DFT results

Within MACE-MPA-0 (machine-learned potential), ordered Ta$_{0.5}$Nb$_{0.5}$Co$_3$ (Fm$\bar{3}$m) is found to have a formation energy of -0.19 eV per atom.
CoAuC$_2$ (Amm2) was studied in DFT-PBE, where its density equals 8.473 g/cm³, its mean distance to the nearest neighbour equals 1.713 Å, its lattice constant a equals 2.540 Å, its lattice constant b equals 6.234 Å, its lattice constant c equals 6.929 Å and its mean distance from the Au site to its first shell of neighbours equals 2.153 Å.
TiCrN2 (Pmm2) (on the lattice of TiWN2) was studied in DFT-PBEsol (remark: without LO-TO splitting), where its highest zone-center phonon frequency equals 585 cm⁻¹.
CrNbAs$_2$Cl$_2$ (P2/m) was studied in DFT-PBEsol, where its volume equals 19.0 Å³ per atom.
ordered MoSe$_{0.75}$S$_{1.25}$ (Cm) was studied in DFT (LDA), where its hole mass (harmonic mean over directions) equals 0.824 m_e.
Within DFT-PBE, CsRbMg$_2$Cl$_6$ (P$\bar{6}$m2) (-3% isotropic strain within the (0001) plane) is found to have a volume of 27.5 Å³ per atom.
Within DFT (LDA), a sheet of BiSbS$_3$ (biaxially strained in plane by +6%) (remark: doubtful: the gap is so narrow that the bands may be inverted) is found to have a hole mass (harmonic mean over directions) of 1.246 m_e.
Within PW91, TiGeSi (Fdd2) is found to have a density of states within about 0.2 eV of the Fermi level of 0.345 states/eV per atom.
Within DFT-r2SCAN, cubic GaN (+3% isotropic strain within the (001) plane) is found to have a static dielectric constant of 10.5. Measurements on unstrained GaN (zincblende, F-43m) find a static permittivity of 9.4 (300 K).
ordered Sc$_{0.5}$In$_{0.5}$N (R$\bar{3}$m) (-1.2% isotropic strain within the (0001) plane) was studied in DFT (LDA), where its lowest optical phonon at the zone centre (negative if imaginary) equals 148.3 cm⁻¹.
InGaAlP3 (P3m1) (+3.6% shear strain between [1-100] and [0001]) was studied in PW91, where its mean electron effective mass equals 0.10 electron masses.
Within DFT-PBEsol, Ni2Au2In3Sn3 (P3m1) (-0.8% biaxial strain in the (10-10) plane) is found to have a volume of 20.4 Å³ per atom.
Ga$_2$Al$_3$P$_3$As$_2$ (R3m) was studied in GFN1-xTB (tight binding), where its lowest optical phonon at the zone centre (negative if imaginary) equals 38.97 cm⁻¹.
Within SCAN, zinc-blende Si$_{0.5}$Ge$_{0.5}$ (F$\bar{4}$3m) is found to have a computed smallest direct gap of 2.091 eV.
rock-salt AlAs was studied in PET-MAD-S 1.6 (machine-learned potential), where its bulk modulus equals 87 GPa. As measured, AlAs (zincblende, F-43m) has a bulk modulus of 77 GPa.
paraelectric LiNbO$_3$ (+0.5% isotropic strain within the (0001) plane) was studied in PET-MAD-S 1.6 (machine-learned potential), where its energy relative to the unstrained cell equals 0.443 meV/atom and its mean in-plane stress, positive in tension equals 1.323 GPa.
Within DFT-r2SCAN, delta-TiH$_2$ is found to have a density of states within about 0.2 eV of the Fermi level of 0.553 states/eV per atom and a mean Fermi velocity of 1.975 10⁵ m/s.
NbW$_2$CN$_2$ (Cm) (+0.75% isotropic strain within the (001) plane) was studied in PET-MAD-S 1.6 (machine-learned potential), where its volume equals 10.6 Å³ per atom.
L10 NiFe (P4/mmm) (+3% biaxial strain in the (100) plane) was studied in SevenNet-l3i5 (machine-learned potential), where its energy relative to the unstrained cell equals 22.90 meV/atom and its mean in-plane stress, positive in tension equals 10.77 GPa.
ordered Ge$_{0.5}$Si$_{0.5}$O$_2$ (I$\bar{4}$) (+1.2% isotropic strain within the (110) plane) was studied in PET-OMat-S (machine-learned potential), where its energy relative to the unstrained cell equals 1.090 meV/atom and its mean in-plane stress, positive in tension equals 0.908 GPa.
Within DFT-PBE, Sr2ZrTiO6 (I4/m) is found to have a lattice constant a of 5.688 Å, a lattice constant c of 8.162 Å, a density of 5.161 g/cm³ and a mean distance to the nearest neighbour of 2.125 Å.
Sn2Si3CGe4 (R3m) was studied in PET-MAD-S 1.6 (machine-learned potential) (remark: without LO-TO splitting), where its highest zone-center phonon frequency equals 619 cm⁻¹.
BaSrZr$_2$O$_6$ (Fm$\bar{3}$m) (+0.8% isotropic strain within the (111) plane) was studied in DFT-PBEsol, where its volume equals 14.6 Å³ per atom.
Within PBEsol+U, TiV$_3$O$_6$ (R3m) is found to have a net magnetic moment of 0.30 μB per atom.